DFT results

HISS gives a Si dangling bond (backed by two O and one Si) with P in place of the Si near the interface of SiO2 on Si(110) (1.4 Å into the amorphous SiO2 from interface 1) (remark: one site in one model; shallow levels aren't counted) a charge state stable for all Fermi levels in the Si band gap of 0.00 e.
RPBE ΔSCF on r²SCAN+rVV10 geometries gives a surface Co atom (bonded to 7 Si, and to Si of the adsorbate; 0.4 Å below the adsorbate-free surface's top heavy atom) beside reacted SiH(NMe2)3 (split into C6H18N3Si (on Co and Si) and H (on Co)) on bare CoSi2(111), ending in a Si-Co-Si trilayer (coverage 0.91 per nm²) (remark: its lab check passed, but had no case like this; other products may be lower) a Co 2p3/2 relative binding energy (substrate line set to zero) of 0.30 eV.
ωB97M-V/SMD//B3LYP-D4 predicts that the first transition state in the aqueous cleavage of the Si-N bond of Si(OH)3-NHSi(CH3)3 (a cluster model of SiCN) by OH⁻ (3 further explicit waters, etchant at 1 mol/L, associative path; at this point: Si-O forms) has a Si-N Wiberg bond order (bond to the leaving group) of 0.74, an IAO net charge q(Si) of the central atom of 1.84 e, a leaving N atom charge (IAO) of -1.17 e and a Wiberg bond index (WBI) for the incipient Si–O bond of 0.22.
r²SCAN-D4/SMD//B3LYP-D4 gives the aqueous scission of the silicon–nitrogen bond in Si(CH3)(NH2)2-NHSiH3 (a molecular model for SiCN) by HF in the presence of H3O⁺ (3 additional explicit water molecules, 1 M preassociated etchant, associative pathway) (remark: this method missed its lab check; no saddle was found, so a constrained structure stands in for it) a Gibbs free energy of the fourth transition state (Si-N bond cleavage) relative to the separated reactants at 25 °C of -64.1 kJ/mol.